Calculated properties

1. AlO<sub>6</sub>TaYb<sub>2</sub> (P2<sub>1</sub>/c, #14): r²SCAN shear modulus G 101 GPa, modulus of elasticity in tension 259 GPa
2. NaNi2InTe2 (P63/mmc): r²SCAN shear modulus G 21 GPa, modulus of elasticity in tension 56 GPa
3. Sn2Mo3O8 (R3m): r²SCAN shear modulus G 26 GPa, modulus of elasticity in tension 64 GPa
4. Bi<sub>4</sub>LiS<sub>7</sub> (P-3m1, #164): r2SCAN+rVV10 shear modulus G 16.7 GPa, modulus of elasticity in tension 43.3 GPa
5. AuInPdYb (F-43m, #216): GGA-PBEsol shear modulus G 26 GPa, modulus of elasticity in tension 71 GPa
6. BaO<sub>3</sub>Ta (Pm-3m, #221): r²SCAN shear modulus G 100 GPa, modulus of elasticity in tension 257 GPa
7. KInHfTeSe6 (P312): r2SCAN+rVV10 shear modulus G 14 GPa, modulus of elasticity in tension 34 GPa
8. (CO2)(SO2F2) (P-421m): r2SCAN+rVV10 shear modulus G 7 GPa, modulus of elasticity in tension 17 GPa
9. Ge<sub>2</sub>Lu<sub>6</sub>PtSi<sub>7</sub> (Pm, #6): r²SCAN shear modulus G 62 GPa, modulus of elasticity in tension 151 GPa
10. Sc<sub>2</sub>W<sub>7</sub> (I4/mmm, #139): r²SCAN shear modulus G 97 GPa, modulus of elasticity in tension 243 GPa
11. clinopyroxene CaFeGe<sub>2</sub>O<sub>6</sub>: r2SCAN+U shear modulus G 42 GPa, modulus of elasticity in tension 111 GPa
12. Al<sub>4</sub>GeNiO<sub>9</sub> (P-1, #2): r2SCAN+U shear modulus G 138 GPa, modulus of elasticity in tension 348 GPa